First-principles data

Calculations on CsRbS2 (Imm2) with HSE06 yield a computed smallest direct gap of 2.97 eV.
In experiments on RhSbAs (P21/c), the band gap is 0.4 eV (ceramic, 300 to 500 K, approximate thermal gap, sintered sample, resistivity vs temperature). With HSE06, we obtain for RhSbAs (P21/c) a computed smallest direct gap of 0.75 eV.
With HSE06, we obtain for CsSbSe2 (C2/c) a computed smallest direct gap of 2.24 eV.
With HSE06, we obtain for K2HfI6 (P-3m1) a computed smallest direct gap of 3.03 eV.